scheelite-type lutetium orthovanadate, Ta dopant on a Lu site, 1 in 4
functional: PBEsol
substitution energy: 3.25 eV

V<sub>2</sub>U (space group #227), Lu dopant on a U site, 1 in 8
functional: PBEsol
substitution energy: 0.58 eV

In<sub>3</sub>Au<sub>7</sub> (space group #165), Pd dopant on an Au site (next to 7 Au and 3 In), 1 in 42
functional: vdW-DF3-opt2
remark: doubtful: it includes the strain energy of another functional's geometry
substitution energy: -0.54 eV

SrCaPb2Te4 (space group P2/m), Bi substituting for Pb (site 1 of 2), 1 in 8
functional: r2SCAN
substitution energy: 1.71 eV

BiYLaTe (space group #160), Br dopant on a Te site, 1 in 7
functional: LDA
substitution energy: 0.28 eV

GaNi<sub>2</sub>Si (space group #123), Pd dopant on a Ni site, 1 in 16
functional: r2SCAN
substitution energy: 0.32 eV

Al<sub>6</sub>CuNi<sub>3</sub>Pt<sub>2</sub> (space group #8), Ga dopant on a Pt site (next to 8 Al, 1 Cu, 4 Ni and 1 Pt), 1 in 6
functional: PBEsol
substitution energy: 2.47 eV

AgHg2TlS4 (space group I-42m), Al substituting for Hg, 1 in 8
functional: PET-OMat-S+D3(BJ) (machine-learned potential)
substitution energy: -2.25 eV

Fe4CoNi3 (space group I4/mmm), Ag substituting for Ni (next to 2 Co, 8 Fe and 2 Ni), 1 in 12
functional: r2SCAN
substitution energy: 1.49 eV

B<sub>2</sub>PSb (space group #160), Ge dopant on a P site (site 2 of 2), 1 in 18
functional: HSE06
remark: doubtful: it includes the strain energy of another functional's geometry
substitution energy: 1.08 eV

Sb2Se (space group P-3m1), Pb substituting for Sb (site 3 of 3), 1 in 24
functional: HSE06+D3(BJ)
remark: doubtful: it includes the strain energy of another functional's geometry
substitution energy: 0.41 eV

copper(I) dicyanamide (CuC<sub>2</sub>N<sub>3</sub>) (space group #63), Sn dopant on a Cu site, 1 in 6
functional: PET-OMat-S+D3(BJ) (machine-learned potential)
substitution energy: 0.83 eV

Bi<sub>2</sub>SrO<sub>6</sub> (space group #162), Cu dopant on a Bi site, 1 in 6
functional: SCAN+rVV10
remark: doubtful: it includes the strain energy of another functional's geometry
substitution energy: 3.24 eV

GaMo<sub>6</sub>Si (space group #200), In dopant on a Si site, 1 in 4
functional: r2SCAN
substitution energy: 1.98 eV

delafossite silver indium oxide, Bi dopant on an Ag site, 1 in 7
functional: MS0
remark: doubtful: it includes the strain energy of another functional's geometry
substitution energy: 0.64 eV

strontium orthostannate (Sr<sub>2</sub>SnO<sub>4</sub>) (space group #64), In dopant on a Sn site, 1 in 4
functional: r²SCAN+rVV10
substitution energy: 2.69 eV

6R-tantalum disulfide (space group #160), Te dopant on a S site (site 1 of 4), 1 in 16
functional: rVV10
remark: doubtful: the cells may differ in a second way, such as a distortion that only some of them made, so their differences needn't come from the stated change
substitution energy: 1.44 eV

Rh<sub>4</sub>ScLa<sub>2</sub>P<sub>3</sub> (space group #115), As dopant on a P site (8-fold site), 1 in 12
functional: PBEsol
substitution energy: 0.18 eV

MgCaBa (space group #12), Zr dopant on a Ca site, 1 in 12
functional: SevenNet-0 (machine-learned potential)
substitution energy: 1.24 eV

δ-chromium, Pb substitutional (14-fold site), 1 in 32
functional: HSE06
remark: doubtful: it includes the strain energy of another functional's geometry
substitution energy: 3.57 eV

AgAuMg<sub>2</sub> (space group #225), Pd dopant on an Au site, 1 in 16
functional: LDA
remark: doubtful: it includes the strain energy of another functional's geometry
substitution energy: -0.12 eV

Zn<sub>7</sub>S<sub>4</sub>Se<sub>3</sub> (space group #160), Te dopant on a Se site (site 1 of 3), 1 in 9
functional: r²SCAN+rVV10
substitution energy: 0.94 eV

Al<sub>3</sub>Sc<sub>4</sub>N<sub>7</sub> (space group #8), S dopant on a N site (site 4 of 7), 1 in 21
functional: vdW-DF-cx
remark: doubtful: it includes the strain energy of another functional's geometry
substitution energy: 2.32 eV

Zn<sub>2</sub>Au<sub>2</sub>YMg (space group #164), Cd dopant on a Zn site, 1 in 12
functional: PBEsol
substitution energy: 0.31 eV